First-principles data

Formula  Space group  Functional  Result
Pd6Ag2B  Fm-3m  PET-MAD-S 1.6 (machine-learned potential)  GH 48.79 GPa; E_Hill 131.3 GPa; elastic stiffness coefficient c11 193.8 GPa; elastic stiffness coefficient c12 115.2 GPa; elastic stiffness coefficient c44 56.34 GPa; isotropic Poisson ratio (VRH) 0.345
Ti4N3  Cmmm  PET-OMAD-S (machine-learned potential)  GH 105.8 GPa; E_Hill 272.1 GPa; isotropic Poisson ratio (VRH) 0.286; longitudinal wave velocity of the polycrystalline aggregate 8.175 km/s; vt (polycrystal) 4.475 km/s; θD from the mean sound velocity 678.8 K
ordered In0.4Al0.6Sb  R-3m  MACE-MPA-0 (machine-learned potential)  GH 20.03 GPa; E_Hill 52.56 GPa; elastic stiffness coefficient c11 73.89 GPa; elastic stiffness coefficient c12 28.13 GPa; elastic stiffness coefficient c13 38.58 GPa; elastic stiffness coefficient c33 60.89 GPa
ordered Zr0.25Ti0.75B  Pmm2  PET-OMat-S (machine-learned potential)  GH 143.6 GPa; E_Hill 339.8 GPa; isotropic Poisson ratio (VRH) 0.183; longitudinal wave velocity of the polycrystalline aggregate 8.567 km/s; vt (polycrystal) 5.335 km/s; θD from the mean sound velocity 776.8 K